Computed values

Compound; Space group; Case; Theory; Remark; Result; experiment
Y6TeO12; R-3, No. 148; -; r2SCAN meta-GGA; -; calculated E_gap 3.69 eV; -
Li2ZnGeS4; Pc, No. 7; -; r2SCAN meta-GGA; -; static dielectric constant for point-charge screening 7.2; -
Zn15PbGe16As8P24; P1; (100) surface; r2SCAN meta-GGA; may be polar; surface energy σ 0.89 J m-2; -
CaPd4Ga6 intermetallic; P-6m2, No. 187; -; r2SCAN meta-GGA; -; bulk modulus B_0 111 GPa; -
ordered Mg0.25Cd0.25Zn0.5Se; I-42m, No. 121; Ga at an interstitial site (Ga_i); a hydrogen-like model (on r2SCAN+rVV10's band mass); a hydrogen-like estimate; depth of the donor charge transition level from the CBM 0.03 eV; -
Hf2SnC MAX phase; -; -; r2SCAN meta-GGA; -; bulk modulus B_0 147 GPa; bulk modulus = 169 GPa (MAX phase)
orthorhombic LaYO3; Pnma, No. 62; -; r2SCAN meta-GGA; -; "depth of the in-gap state of the self-trapped hole 1.52 eV; self-trapping energy of the hole polaron 0.43 eV; energy level above the VBM of a hole self-trapped on O 1.52 eV"; -
Ra3Sc4O9 (radium scandium oxide); R-3m, No. 166; -; r2SCAN meta-GGA; -; magnetic moment per atom 0.00 μ_B/atom; -